Calculated properties

- near-interfacial V_O in an amorphous Al2O3/In3GaZn2O8 bilayer, both layers amorphous, 0.1 Å into the amorphous In3GaZn2O8 from interface 1, at a site bonded to 1 Al + 1 Ga + 1 In: HISS (remark: one site in one model; shallow levels aren't counted; a lower structure may be missing) Fermi-level-independent charge state in the band gap of amorphous In3GaZn2O8 2 e
- an O vacancy with added H near the interface of amorphous HfO2 on amorphous In3GaZn2O8, 0.5 Å into the amorphous In3GaZn2O8 from interface 2: DFT-r2SCAN (remark: one site in one model; shallow levels aren't counted; the passivant doesn't stay bonded at the defect; includes a wider rearrangement of the stack) Fermi-level-independent charge state in the band gap of amorphous In3GaZn2O8 3 e